Simulation summary

Formula; Symmetry; System; Functional; Remark; Surface formation energy [J m-2]
Au5Ag4IrFe2; P4/mmm; (001) surface plane; r²SCAN; -; 1.05
AlTiOs2; Fm-3m; (221) surface plane; r²SCAN; -; 3.09
W3CsBr3Cl4; R3; (01-12) surface plane; r²SCAN; -; 0.09
TaO; Pm-3m; (221) surface plane; r²SCAN; -; 2.55
Ti6Ru6AsP5; P-62m; (10-12) surface; r2SCAN+rVV10; -; 2.27
BaNaBr3; Pnma; (001) surface plane; r²SCAN; -; 0.26
AlTi4N3; P63/mmc; (10-12) surface; PBEsol; -; 2.23
Ta5AlSb2; I4/mcm; (211) surface; PBEsol; -; 1.94
Au6Y2Lu; I4/mmm; (110) surface plane; r²SCAN; -; 1.03
BeIn2GeN4; I-4; (102) surface; r2SCAN+rVV10; -; 2.00
AlGa2O4; R3m; (11-20) surface plane; r²SCAN; -; 1.49
Zn2PI; I-42d; (112) surface plane; r2SCAN+rVV10; -; 0.61
NiMoB2; Pnma; (101) surface plane, nonmagnetic calculation; r²SCAN; -; 2.93
InNb2O6; P42/mnm; (001) surface; r²SCAN; -; 0.46
In4Bi3; P21/m; (100) surface; r2SCAN+rVV10; -; 0.54
Au3Rb2; Immm; (001) surface plane; r²SCAN; -; 0.22
Mg3K6As4S12; P-43m; (110) surface plane; r²SCAN; perhaps lowered by a distortion; 0.21
Al3AsS6; P63; (10-11) surface; r²SCAN; perhaps lowered by a distortion; 0.50
ZnAl2O4 spinel; Fd-3m; (100) surface; r²SCAN; -; 1.71
SnNd2S4; I-42d; (110) surface plane; r²SCAN; -; 0.55
OsTa3; P4/mmm; (001) surface plane; PBEsol; -; 3.30
GaZnGeN3; P2_1; (203) surface plane; r²SCAN; -; 1.83
AlRe6Ti3; Amm2; (010) surface plane; PBEsol; -; 3.08
Bi2Mg2Ba; Pnma; (210) surface plane; r²SCAN; -; 0.56
InAl4As5; C2221; (601) surface; r2SCAN+rVV10; may be polar; 1.04
Sn3Co2Te3; R-3; (11-20) surface plane, nonmagnetic calculation; r²SCAN; may be polar; 0.81
Rh2MnO4; P2/m; (001) surface plane; r2SCAN+U; -; 1.00
Hg2GeSe4; Fddd; (131) surface; r2SCAN+rVV10; perhaps lowered by a distortion; 0.23
LiCaLuMg13Se15S; R3m; (11-20) surface; r²SCAN; -; 0.81
SnZr5Te2; I4/mcm; (100) surface plane; r2SCAN+rVV10; -; 1.45
Cu2ZnGaSi2P3S3; P31; (10-10) surface; r²SCAN; may be polar; 0.74
Cd2Sc2O; Fd-3m; (331) surface plane; r2SCAN+rVV10; -; 1.20